With r²SCAN-D4//ωB97X-D3(BJ), we obtain for gaseous ZnCl(OiPr) (name: chloro(isopropoxo)zinc) (remark: not checked against measurements; the ion is at best metastable) an adiabatic ionization energy of 9.14 eV.

Calculations on the reaction O-H* + MoOCl4 → O-MoOCl3* + HCl at a full inhibitor layer of ethanol (bound by EtOH + OH* → C2H5O* + H2O; 5.4 per nm²), less one molecule per cell, on non-crystalline Al₂O₃ with 7.2 surface OH groups per square nanometer (1.11 nm² cell, gas at 10 Pa) with transition-state theory on r²SCAN+rVV10 (remark: not checked against measurements; from a constrained structure, not a true saddle; one patch of a glass that a learned potential made; the slab has a lower form; with estimated vibrations) yield a log10 of the prefactor of the reaction from the adsorbed state in s⁻¹ (400 °C) of 13.2 and a log10 of the rate constant of the reaction from the adsorbed state in s⁻¹ (400 °C) of -1.2.

With transition-state theory on ωB97M-V//r²SCAN+rVV10, we obtain for the reaction C3H9Si* + H2 → C3H10Si + H* at a full inhibitor layer of (dimethylamino)trimethylsilane (bound by SiMe3(NMe2) + H* → SiC3H9* + C2H7N; 3.9 per nm²) on non-crystalline Ta₂O₅ with 4.7 surface OH groups per square nanometer (1.27 nm² cell, gas at 10 Pa) (remark: r2SCAN+rVV10 missed its lab check on layers' densities and losses; one patch of a glass that a learned potential made; the loss may only thin the layer; the slab has a lower form; with estimated vibrations) a log10 of the net rate per site in s⁻¹, ignoring competing reactions (150 °C) of -26.8, a log10 of the net rate per site in s⁻¹, ignoring competing reactions (250 °C) of -21.2, a log10 of the net rate per site in s⁻¹, ignoring competing reactions (350 °C) of -17.4 and a log10 of the net rate per site in s⁻¹, ignoring competing reactions (450 °C) of -14.7.

With HSE06 on r²SCAN geometries, we obtain for an In atom (bonded to 6 O; 3.71 Å from the defect) at an O vacancy holding one H (charge +1; as H on metal; the missing O was bonded to 3 In and 1 Zn; nearest metals Zn at 2.1 Å, In at 2.1 Å, In at 2.6 Å, In at 2.8 Å and Ga at 3.0 Å) in a-InGaZnO₄ (remark: such values missed their lab check, which had only other elements; a learned potential made the glass; the structure isn't a minimum in HSE06) a quadrupole coupling C_Q of ¹¹⁵In of 262 MHz.

Calculations on the reaction RhO(hfac)* → RhO* + hfac* on Rh(111) (hfac: hexafluoroacetylacetonate) with harmonic transition-state theory on optB88-vdW//rev-vdW-DF2 (remark: the same calculation in rev-vdW-DF2 missed its lab check on barriers) yield a log10 of the forward rate constant in s⁻¹ (200 °C) of 5.0, a log10 of the forward rate constant in s⁻¹ (300 °C) of 6.4, a log10 of the forward rate constant in s⁻¹ (400 °C) of 7.4 and a log10 of the backward rate constant in s⁻¹ (300 °C, per site at unit coverages) of 11.3.

Calculations on an isolated neutral Y–Rh atom pair (lowest electronic state found, the interaction energy over the bare nuclei's repulsion) with scalar-relativistic r²SCAN (remark: not checked against measurements) yield a screening function (0.3 Å apart) of 0.124, a screening function (0.35 Å apart) of 0.0987, a screening function (0.4 Å apart) of 0.0800, a screening function (0.45 Å apart) of 0.0632, a screening function (0.5 Å apart) of 0.0506 and a screening function (0.6 Å apart) of 0.0341.

With r²SCAN on r²SCAN+rVV10 geometries, we obtain for a freestanding HfO₂ membrane with (-111) faces and 6 cation layers, derived from the monoclinic P21/c polymorph (bare, doped with 1 Mg for Hf and 1 O vacancy per 44 Å² cell, dopants in the second cation layer) (remark: not checked against measurements) a solution energy (taking up rock-salt MgO and giving off monoclinic HfO2) of 1.761 eV per Mg and a change on doping in the vacuum-level step (face near the dopants minus far face) of 0.17 eV.

With r²SCAN+rVV10, we obtain for oxygen-deficient ferroelectric o-phase ZrO₂ (Pca2_1), uncompensated, O-site vacancy fraction 1.56% ((111) film at -2% biaxial strain, Zr32O63 cell) a mean Born effective charge of Zr of 5.33 e and a mean Born effective charge of O of -2.71 e.

Calculations on the etch step (*Si)GeH2(OH) → *SiH + GeH(OH)(g) (GeH(OH) leaving) on H-terminated Si(111) (one H per surface Si atom) (1.15 nm² cell) with r²SCAN+rVV10 (remark: not checked against measurements) yield a reaction energy (to the adsorbed products, before desorption) of 1.10 eV.

Calculations on a surface C atom (bonded to 3 H and O; level with the surface's top heavy atom; one of 8 alike) of α-cristobalite SiO2(101) with 4.9 OCH3 per nm² with r²SCAN ΔSCF on r²SCAN+rVV10 geometries (remark: its lab check passed, but had no case like this) yield a core-level C 1s binding energy (from the vacuum level, calibrated to one measured line) of 291.12 eV.

With optB88-vdW//rev-vdW-DF2, we obtain for the surface reaction TiI₄(a) → TiI₃(a) + I(a) on the Si termination of TiSi(210) (unit cell axes b < c < a) (remark: the same calculation in rev-vdW-DF2 missed its lab check) an activation barrier from the adsorbed reactant of 0.02 eV and an energy of the transition state relative to the gas-phase reactant of -3.00 eV.

Calculations on the reaction SiHF3* → SiF3* + H* on Si-terminated C54-TiSi2(111) with rev-vdW-DF2 (remark: this method missed its lab check; DFT didn't follow the whole path) yield an energy of the transition state relative to the gas-phase reactant of 0.03 eV.